SnSi3O8 (space group R3m) by r2SCAN meta-GGA → harmonic average of the effective mass of holes over crystal directions 2.177 m_e
Al2TiLaO6 (space group No. 155) by DFT (PBE) → average volume per atom 10.4 Å³ per atom